Simulation summary

1. Bi₃Sb₃SeS₂Te₆, sheet, under an in-plane biaxial strain of -1.6%: GGA-PBEsol (remark: doubtful) ionisation energy 4.84 eV
2. hexagonal K-Ni-In compound KNi₂In₉ (P6/mmm): GGA-PBE theoretical energy band gap 0.00 eV
3. orthorhombic Al₃AsSb₂ (Imm2): GGA-PBE lowest q = 0 optical phonon frequency ν_opt (minus sign if imaginary) 66.09 1/cm
4. cubic lanthanum yttrium gallium oxide (LaYGa₂O₆) (Fm3̄m): MACE-MPA-0 (machine-learned potential) heat of formation -2.68 eV atom⁻¹
5. monoclinic ordered Sn₀.₇₅Ge₀.₂₅O₂ (C2/m): HSE06@PBE theoretical energy band gap 2.70 eV
6. monoclinic manganese nickel fluoride (MnNi₃F₈) (P2/m), (001) biaxial strain, ε = -2.4%: PET-OMat-S (machine-learned potential) volume per atom 11.8 Å3/atom
7. AgAlSSe (R3m), -1.5% biaxial strain in the (0001) plane: revPBE+D3(BJ) lowest q = 0 optical phonon frequency ν_opt (minus sign if imaginary) 21.63 1/cm
8. monoclinic In₄Al₂P₅As (Pm): PET-OMAD-S (machine-learned potential) Hill-averaged shear modulus GH 31.93 GPa, isotropic Young's modulus in the Voigt–Reuss–Hill (VRH) scheme 82.85 GPa
9. rhombohedral AlB₅N₆ (R32), ε = +1.6% along [112̄0], all other strain components zero: GFN1-xTB (tight binding) me* 1.28 m_0
10. trigonal Hf₂CN (P3̄m1): PET-MAD-S 1.6 (machine-learned potential) (remark: without LO-TO splitting) top zone-centre optical mode 694 1/cm
11. aluminum gallium cadmium sulfide (AlGaCdS₄), sheet: WC density of states within about 0.2 eV of the Fermi energy 0.250 states/eV per atom
12. trigonal ordered Ta₀.₅Nb₀.₅N (P3m1), at 10 GPa: PET-OMat-S (machine-learned potential) volume per atom 12.8 Å3/atom